Calculated properties

hybrid DFT (HSE06) run on orthorhombic aluminum tetraoxycarbide (Al4CO4) (Cmc2_1), S_O (site 2 of 3), 3.12% S-doped finished: a-axis lattice constant = 5.771 Å, b-axis lattice constant = 8.569 Å, lattice constant c = 9.115 Å, average distance from the dopant site to its 3 nearest neighbors = 2.209 Å, volumetric strain based on volume per atom = 1.049 %
r²SCAN+D3(BJ) run on 4Hc-TaSe2 (P63mc), W substituting for Ta (site 1 of 2), 1 in 12 finished: a-axis lattice constant = 3.436 Å, lattice constant c = 25.64 Å, average distance from the dopant site to its 6 nearest neighbors = 2.552 Å, volumetric strain based on volume per atom = -0.649 %